DFT results

Calculations on HCOOH* → COOH* + H* on Mo(110) precovered with 2.7 CH2CHCH2/nm² (supercell area of 1.12 nm²) with r2SCAN+rVV10//rev-vdW-DF2 (remark: the same calculation in rev-vdW-DF2 missed its lab check on clean surfaces' barriers; the barrier may be far too high, as the path may not begin at the reactant's lowest pose) yield a reaction barrier measured from the adsorbed reactant of 0.36 eV.
With r2SCAN+rVV10//rev-vdW-DF2, we obtain for cyclo[CH2CH2CH2CH2CH2CH2]* → cyclo[CH2CH2CH2CH2CH2CH]* + H* on Ir(100) (remark: the same calculation in rev-vdW-DF2 missed its lab check) a reaction barrier measured from the adsorbed reactant of 0.29 eV and a TS energy vs. gas-phase reactant of -0.62 eV.
With optB88-vdW//rev-vdW-DF2, we obtain for the reaction CH2CCHC* → CHCCHC* + H* on Si-terminated HfSi(210) (axes b < c < a) (remark: the same calculation in rev-vdW-DF2 missed its lab check) a reaction barrier measured from the adsorbed reactant of 1.42 eV.
Calculations on CH2CCHNH* → CH2CCHN* + H* on Al/Cu-terminated θ-CuAl2(101) with RPBE//rev-vdW-DF2 yield a reaction barrier measured from the adsorbed reactant of 2.00 eV.
Calculations on the surface reaction Rh(hfac)(CO)2* -> Rh(CF3C(O)CC(CF3)O)(CO)2* + H* over the (111) facet of Rh precovered with 5.7 CO per nm² (1.57 nm² cell, hfac: hexafluoroacetylacetonate) with RPBE//rev-vdW-DF2 (remark: the barrier may be too high, as the path starts above the reactants' lowest state; the reactant is unbound in this method, so this means little) yield a reaction barrier measured from the adsorbed reactant of 1.07 eV.
With RPBE//rev-vdW-DF2, we obtain for the (CH3)2NNH2* → CH3N(CH2)NH2* + H* step on the (0001) facet of Ru precovered with 2.9 TMM per nm² (1.02 nm² cell, tmm: trimethylenemethane) (remark: the barrier may be too high, as the path starts above the reactants' lowest state; the reactant is unbound in this method, so this means little) a reaction barrier measured from the adsorbed reactant of 1.45 eV.
With optB88-vdW//rev-vdW-DF2, we obtain for the reaction cyclo[C(CHCH2)CCHCHCH]* → cyclo[C(CHCH2)CCCHCH]* + H* on Al-terminated NiAl(100) (remark: the same calculation in rev-vdW-DF2 missed its lab check) a reaction barrier measured from the adsorbed reactant of 1.26 eV.
With RPBE//rev-vdW-DF2, we obtain for the reaction Co(Me-amd)2* → Co(Me-amd)* + Me-amd* on Si-terminated CoSi2(111) precovered with 8.1 H per nm² (1.49 nm² cell, Me-amd: N,N'-dimethylacetamidinate) (remark: it may split as it lands; the layer has a lower arrangement that the search missed; the saddle has no imaginary mode on a rigid slab) a reaction barrier measured from the adsorbed reactant of 0.57 eV.